Simulation summary

HSE06 gives RuRh2Ga3 (P4/mmm) a DOS within ~0.2 eV of EF of 0.185 states/eV per atom.
r2SCAN predicts that the (001) surface of orthorhombic Br4 Cu2 K1 Li1 (I222) (t_film = 4.2 Å) has an E_surf of 0.11 J/m^2.